| Compound | Space group | Case | Theory | Surface energy per unit area [J m⁻²] |
|---|---|---|---|---|
| Sc2Mo2C3(001) | C2/m, no. 12 | - | DFT (r2SCAN) | 2.11 |
| ErFeC | P42/mmc | (101) surface | DFT (r2SCAN) | 1.81 |
| CsMoOBr2F3(11-2) | C2/m, no. 12 | - | r²SCAN+rVV10 | 0.16 |
| TaNiPt2(213) | I4/mmm, no. 139 | spin polarization neglected | DFT (r2SCAN) | 2.61 |
| (BF3)(PF3) | P1, no. 1 | (001) surface plane | r²SCAN+rVV10 | 0.11 |
| VWC | P21212 | (111) surface | DFT (r2SCAN) | 3.04 |
| AgTe4(100) | C2, no. 5 | - | r²SCAN+rVV10 | 0.30 |
| Sn2GeTa4O13(100) | P1, no. 1 | - | DFT (PBEsol) | 0.85 |
| OsTe2 (osmium ditelluride) | Pnnm, no. 58 | (101) surface plane | DFT (r2SCAN) | 0.91 |
| Mg3H4O | P3m1 | (01-13) surface | r²SCAN+rVV10 | 0.62 |
| chalcopyrite CdSnAs2 | I-42d | (103) surface | r²SCAN+rVV10 | 0.72 |
| Rb2TeS2(010) | Cmc21, no. 36 | - | r²SCAN+rVV10 | 0.33 |